According to HSE06 ΔSCF on r2SCAN geometries, an O atom (neighbours Zn at 1.87 Å (which has 3 O), Zn at 2.01 Å (4 O), Zn at 2.03 Å (3 O), Zn at 2.03 Å (5 O); 2.61 Å from the defect) at an O vacancy holding one H (charge +1; as H on metal; the missing O was bonded to 4 Zn; nearest metals Zn at 1.7 Å, Zn at 1.9 Å, Zn at 2.1 Å, Zn at 2.4 Å and Zn at 3.4 Å) in a-Ga-Zn-O (cation ratio Ga:Zn = 1:2) (remark: not checked against measurements; a learned potential made the glass; without the cell's charged background, about 0.2 eV higher per unit of positive charge) has a core-level O 1s binding-energy shift (relative to its element's mean in the defect-free film) of 0.43 eV. At the rev-vdW-DF2 level, the surface reaction CH2CHCHCH* + O* ⟶ CH2CHCCH* + OH* on the Ir(100) slab shows a C-H distance in the transition state (breaking bond) of 1.47 Å, a H-O distance in the transition state (forming bond) of 1.24 Å, a magnitude of the transition state's imaginary frequency (rigid slab) of 1549 cm-1, a net Bader charge on the adsorbate in the transition state of -0.95 e and a zero-point correction to the forward barrier of -0.18 eV. According to PBEsol, perovskite SrZrO3 with 2 In substituting for Zr and 1 O vacancy per 8 formula units (lowest-energy config. found, stress = 0, SG Pm, pseudocubic a ≤ b ≤ c, single domain, 0 K, const. strain) (remark: not checked against measurements) has a permittivity between fields of ±1 MV/cm (along a) of 33.6, a polarization induced by 1 MV/cm (along a) of 2.89 μC/cm² and an energy density stored at 1 MV/cm (along a) of 1.45 J/cm³. At the DD-PBE0 on HSE06 geometries level, the fluorine–vacancy complex (F_O–Va_O) in o-hafnium dioxide (Pca2_1, no. 29) (charge 0, spin 1/2, on the O site with 3 Hf at a mean 2.10 Å and the O site with 4 Hf at a mean 2.18 Å, about C1 symmetry, nucleus: F with 3 Hf at 2.13 to 2.33 Å, part of the defect, 2.33 Å from the atom with the most spin) (remark: the electron may be partly the host's own) shows an isotropic ¹⁹F hyperfine coupling a of 157 MHz, an axial ¹⁹F hyperfine coupling b (A∥ = a + 2b) of 21.1 MHz and a net spin on the atom (in its Voronoi cell) of 0.054 electrons. According to r2SCAN+rVV10, a hexagonal wurtzite Al0.67Sc0.33N(0001) slab between the Ti-terminated (111) surfaces of two TiN electrodes shorted together (8 cation planes thick, ordered alloy with zigzag chains of the rarer cation, rock-salt TiN strained to fit the film, abrupt single-domain model, with Hf in place of all the outermost cations at its top interface, at the bottom electrode) (remark: this method missed its lab check; the electrode is strained by up to 5.6%; includes any change in the interface's bonding) has a change in the electron barrier on polarization switching (pointing away from the electrode minus toward it) of -1.32 eV and an effective screening length of -0.052 Å. According to r2SCAN+rVV10, Cu at the Mo(110)/bilayer graphene coincidence interface (1.12 nm² per solute atom, 16:22 coincidence of surface unit cells, 6.2° in-plane rotation, strain in graphene of -0.1% and -2.6%) (remark: not checked against measurements; an idealized interface, with no sites tried inside the graphene) has a free-surface segregation energy from a substitutional site in bulk Mo (negative if bound) (solute on the Mo fracture surface) of -0.97 eV. According to a mean-field microkinetic model on r2SCAN+rVV10//rev-vdW-DF2 (worse than guessing on published processes), NiAl grown by thermal ALD on Al/Ni-terminated NiAl(110) with a Ni(C5H5)(NO) → Al(CH3)3 → H2 cycle (doses: 10 Pa for 2 s then 100 Pa for 10 s then 100 Pa for 10 s, with 5 s purges) (remark: this model missed its lab check; the model has no sink for the precursor's carbon, so any that stays limits growth; saturation is unsure, as dense layers rebuild the surface; no growth of NiAl, with solid Al2O3 favoured; that may be false, as this functional puts deposition too far uphill) has a net Al growth per cycle (200 °C) of 0.00 atoms/nm² and a net Ni growth per cycle (200 °C) of 0.00 atoms/nm². At the r2SCAN level, an O atom (bonded to 3 In and 1 Ga; 3.91 Å from the defect) at an O vacancy holding two H (charge +2; as one H on metal and a hydroxyl; the missing O was bonded to 2 In and 2 Ga; nearest metals Ga at 2.0 Å, In at 2.3 Å, Ga at 2.3 Å, In at 3.0 Å and In at 3.3 Å) in a-In-Ga-O (cation ratio In:Ga = 1:1) (remark: not checked against measurements; a learned potential made the glass; without the cell's charged background, about 0.2 eV higher per unit of positive charge; with the core hole its sign may differ) shows an initial-state O 1s binding-energy shift (relative to its element's mean in the defect-free film) of -0.25 eV and an initial-state O 1s binding-energy shift (relative to the same atom without the defect) of 0.10 eV. At the r2SCAN+rVV10 level, a Ta atom (in C8H24N4Ta; bonded to 4 N, and to Ge of the surface) of the adsorbed product of the step Ta(NMe2)5 → Ta(NMe2)4* + NMe2* on bare Ge(100) slab with p(2×2) dimer buckling (coverage 0.78 × 10¹⁴ cm⁻²) (remark: the product may have lower forms) shows a shortest bond length Ta-N of 1.96 Å, a longest bond length Ta-N of 2.14 Å, a bond length Ta-Ge (to the surface) of 2.78 Å and a height above the adsorbate-free surface's top heavy atom of 2.2 Å. According to HSE06, an osmium-for-aluminum substitution (Os_Al) in sapphire (aluminium oxide) (charge -2, spin 1/2, about C1 symmetry, nucleus: O with 4 Al at 1.84 to 2.05 Å, 4.78 Å from the atom with the most spin) (remark: this charge is never the stable one) has a principal ¹⁷O hyperfine value (smallest in size) of -9.40 MHz, a principal ¹⁷O hyperfine value (middle in size) of -9.42 MHz, a principal ¹⁷O hyperfine value (largest in size) of -12.9 MHz and a core-polarization part of the isotropic ¹⁷O hyperfine coupling of 0.67 MHz. At the r2SCAN+rVV10 level, Ba-substituted polar orthorhombic HfO2 with Ba on 6.25% of cation sites and 3.12% of the O sites vacant to compensate it (0% biaxially strained (001) film, disorder represented by a single Hf30Ba2O62 SQS, concerted polarization flip via Pbcm as the oxygens pass between cations from one side of their plane to the other) shows a mean travel of the anions relative to the cations of 0.646 Å and an effective charge of an anion over its travel of -2.06 e. At the HSE06 level, substitutional Si on the Hf site near the interface of orthorhombic Hf0.5Zr0.5O2(100) on amorphous SiO2 (6.3 Å inside o-Hf0.5Zr0.5O2 from interface #1, site with 7 O neighbours) (remark: one site in one model) shows a net spin moment (charge state +1) of 1 μB, a length of the Si atom's shortest bond, to O (charge state +1) of 1.618 Å, an intrinsic atomic orbital (IAO) charge of the Si atom (charge state +1) of 1.70 e and a largest Hirshfeld spin of one atom, on O (charge state +1) of 0.63 μB. At the r2SCAN level, vacancy-containing Hf0.5Zr0.5O2, antipolar o-phase (Pbca), 1.56% of O lattice sites unoccupied without compensation (film constrained in plane to the (111) net of the polar phase, biaxially strained by 0%, own lowest-energy orientation, alloy modeled by one Hf16Zr16O63 SQS) (remark: not checked against measurements) shows an energy relative to the polar Pca21 film of -13.8 meV per formula unit. According to HISS, H interstitial near the SiO2–Si(111) interface (3.4 Å into amorphous SiO2 from interface 1, bonded to 1 O at charge +1 and to 1 Si at charge -1, E_F at the Si VBM, H2 molecule reference) (remark: one site in one model; not checked against measurements) has a formation energy (charge +1) of 0.26 eV. At the B3LYP-D4/C-PCM level, the third transition state in the aqueous cleavage of the Si-P bond of SiH2(OH)-PH2 (a cluster model of phosphorus-doped silicon) by NH2O⁻ (3 further explicit waters, etchant at 1 mol/L, associative path; at this point: H transfer) shows a Si-P distance (bond to the leaving group) of 3.988 Å and a magnitude of the imaginary frequency of 1090 cm-1. According to DD-r2SCAN, the aluminum–arsenic complex (Al_Si–As_Si) in alpha-quartz silicon dioxide (P3_221, no. 154) (most favourable atomic arrangement for each defect charge) (remark: the pair may not be bound; not checked against measurements) has a relaxation volume (charge -2, Fermi level at the valence band top) of 26.5 Å³, a relaxation volume (charge -2, Fermi level at the conduction band bottom) of -14.9 Å³, a slope of the formation energy with tensile biaxial strain in the (001) plane (charge -2, Fermi level at the valence band top) of -77 meV/%, a slope of the formation energy with tensile strain under uniaxial stress along [100] (charge -2, Fermi level at the valence band top, minimum over orientations) of -56 meV/% and a slope of the formation energy with tensile strain under uniaxial stress along [100] (charge -2, Fermi level at the valence band top, maximum over orientations) of -11 meV/%. At the PBEsol ΔSCF on HSE06+D3(BJ) geometries level, an added F atom (bonded to 3 Mo at 2.20 Å; 1.9 Å into the monolayer MoS2 from the interface) at an S vacancy with added 2 F (charge 0; 0.8 Å into the monolayer MoS2 from the interface) in a stack of a-SiO2 on monolayer MoS2 (remark: atoms' shifts narrowly missed their lab check; one small model of the interface; a final state kept from drawing electrons into an empty level) shows a core-level F 1s binding energy (from the valence band maximum of monolayer MoS2, calibrated to one measured line) of 685.07 eV. At the r2SCAN on HSE06 geometries level, the fluorine–lanthanum complex (F_O–La_Hf) in HZO (Pc, no. 7) (polar orthorhombic phase, Hf and Zr in alternate (001) planes, charge +1, spin 1/2, on the O site with 1 Hf and 2 Zr at a mean 2.11 Å, about C1 symmetry, nucleus: O with 1 O at 2.07 Å, 2 Hf at 2.20 to 2.25 Å and 2 Zr at 2.21 to 2.35 Å, 2.07 Å from the atom with the most spin) (remark: a lower, rearranged state exists) shows a quadrupole coupling eQVzz/h of ¹⁷O of -5.96 MHz and a net spin on the atom (in its Voronoi cell) of 0.389 electrons. According to HSE06 on r2SCAN geometries, an O atom (bonded to 2 In and 2 Ga at 1.83 to 2.58 Å) in In-Ga-Zn oxide (amorphous, 2:1:2 metal atomic ratio) (non-defective cell, melt-quench realization 5) (remark: such values missed their lab check; a learned potential made the glass) has a quadrupole coupling C_Q of ¹⁷O of 4.46 MHz. At the HSE06 on r2SCAN+rVV10 geometries level, (Zn, Ge)-codoped w-AlN with Zn on 8.33% and Ge on 8.33% of cation sites (zero stress, single Al40Zn4Ge4N48 SQS, homogeneous polarization switching via the nonpolar h-BN-like phase) (remark: not checked against measurements) shows a switching barrier of 267.3 meV per formula unit. According to r2SCAN+rVV10, the ligand transfer Cl* + H(Me2amd) → Me2amd* + HCl (Me2amd = N,N'-dimethylacetamidinate), which hands Me2amd to a top Co atom (originally bonded to 5 Cl) on CoCl2(10-14) (1.49 nm² cell) (remark: this method missed its lab check on barriers; a lower path may exist; the saddle may be that of another motion) has an activation barrier (from the adsorbed state) of 1.67 eV, a transition-state energy (relative to the separated reactants) of 0.17 eV and a reverse barrier (from the adsorbed products) of 0.00 eV. At the LDA level, zinc blende GaN with Be on 8.33% of the cation sites and Sn on 8.33% of the cation sites (stress-free, one quasi-random Ga40Be4Sn4N48 cell) (remark: not checked against measurements) shows a lattice constant a of 4.453 Å. According to HISS, an O vacancy with added F near the interface of amorphous Al2O3 on amorphous SiO2 (5.2 Å into the amorphous Al2O3 from interface 1) (remark: one site in one model; a metastable level in HSE06; the same calculation in HSE06 missed its lab check) has a transition level above valence band of amorphous Al2O3 (0/-1) of 5.30 eV. At the r2SCAN+rVV10 level, a top Y atom (originally bonded to 5 O) carrying 2 CH3COO (the surface has 2 H on its O atoms) on Y2O3 (bixbyite), (111) surface, no adsorbates (A = 1.94 nm² per surface cell) (remark: a state may be metastable) shows a Bader charge of the Y atom of 2.20 e, a total Bader charge of the ligands of -1.70 e, an outward displacement of the Y atom of 0.01 Å, a length of the Y atom's shortest bond to the surface of 2.10 Å and a number of the Y atom's remaining bonds to the surface of 4.